We ran DFT (r2SCAN) on Ca₂PdCu₃Ga₄ (space group P4̄m2, no. 115) and found that its 4p-projected electron count per Ga site in the occupied bands is 2.6 and its mean energy of the filled gallium 4p states measured from the Fermi level is -2.69 eV.

We ran DFT (r2SCAN) on the 99Ru Mössbauer spectrum of RuPt2Al4 (space group R-3m) and found that its Ru Mössbauer isomer shift with respect to ruthenium metal is -0.57 mm/s, its Ru quadrupole interaction eQV_zz is -0.09 mm/s, its EFG V_zz (Ru) is -1.18 ×10²¹ V/m² and its asymmetry parameter η of the Ru EFG tensor is 0.00.

We ran DFT (r2SCAN) on YAgInSn (space group Pmmm, no. 47) and found that its ε_2 at 3 eV excluding the intraband (Drude) term is 10 and its ε_2 at 5 eV excluding the intraband (Drude) term is 6.8.

When RbIrF6 (space group P-1) is calculated with DFT (r2SCAN), the shortest Ir–F bond length is 1.88 angstrom and the shortest Rb–F bond length is 2.93 angstrom.

We ran r2SCAN+rVV10 on Y8Ge3BiTe4 (space group R-3m) and found that its spectral reflectance R(λ) at 450 nm is 33 %, its spectral reflectance R(λ) at 550 nm is 37 %, its spectral reflectance R(λ) at 633 nm is 40 % and its spectral reflectance R(λ) at 650 nm is 40 %.

When HoAgS2 (space group P43212) is calculated with DFT (r2SCAN), the m_h (∥ ab) is 0.89 m_e and the hole eff. mass (c direction) is 6.0 m_e.

When SrCaSn (space group P21/m) is calculated with DFT (r2SCAN), the elastic stiffness constant C11 is 57.9 GPa, the elastic stiffness constant C12 is 19.3 GPa, the elastic stiffness constant C13 is 18.4 GPa, the elastic stiffness constant C22 is 61.0 GPa, the elastic stiffness constant C23 is 19.2 GPa and the elastic stiffness constant C33 is 57.4 GPa.

We ran DFT (r2SCAN) on NaMg₂AlF₈ (space group Cmmm, no. 65) and found that its 3p-projected electron count per Al site in the occupied bands is 0.5, its centre of gravity of the occupied Al 3p states with respect to the top of the valence band is -3.46 eV, its 2p-projected electron count per F site in the occupied bands is 5.8 and its centre of gravity of the occupied F 2p states with respect to the top of the valence band is -1.84 eV.

When TaRu₃Al₂ (space group P4/mmm, no. 123) is calculated with DFT (r2SCAN), the ε_2 at 3 eV excluding the intraband (Drude) term is 20 and the ε_2 at 5 eV excluding the intraband (Drude) term is 12.

We ran DFT (r2SCAN) on Mg₄NiSb (space group Immm, no. 71) and found that its formation energy per atom is -0.2 eV atom⁻¹.

When Y₂MgRuC (space group P4/mmm, no. 123) is calculated with DFT (r2SCAN), the ε_2 at 0.5 eV excluding the intraband (Drude) term is 18, the ε_2 at 0.75 eV excluding the intraband (Drude) term is 27, the ε_2 at 1 eV excluding the intraband (Drude) term is 24, the ε_2 at 1.25 eV excluding the intraband (Drude) term is 19, the ε_2 at 1.5 eV excluding the intraband (Drude) term is 22 and the ε_2 at 2 eV excluding the intraband (Drude) term is 20.

We ran DFT (r2SCAN) on TaVW₄ (space group P4/mmm, no. 123) and found that its volume per atom is 16 Å3/atom.

We ran DFT (r2SCAN) on Y₄CuAl₁₂ (space group Im3̄m, no. 229) and found that its plasma frequency is 3.71 eV, its RMS Fermi velocity is 5.84 ×10⁵ m/s and its resistivity–mean free path product (ρλ) is 22.1 ×10⁻¹⁶ Ω m².

When PuIClF (space group R3m, no. 160) is calculated with r2SCAN+rVV10 shifted to the HSE06 gap, the refractive index extrapolated to infinite wavelength is 1.96, the ε_∞ is 3.83, the index of refraction at 589 nm is 2.02, the static electronic birefringence is 0.011, the birefringence at a wavelength of 589 nm is 0.025 and the photon energy at which the direct absorption coefficient reaches 1 μm⁻¹ is 2.73 eV.

We ran r2SCAN+rVV10 on InSb₃Te₆ (space group P2₁/m, no. 11) and found that its mean In Bader volume is 22.1 Å³, its mean Sb Bader volume is 26.8 Å³ and its mean Te Bader volume is 39.8 Å³.

We ran hybrid DFT (HSE06) on Tl₄Sn₅Sb₈Se₂₄ (space group C2/m, no. 12) and found that its theoretical min. direct gap is 0.34 eV.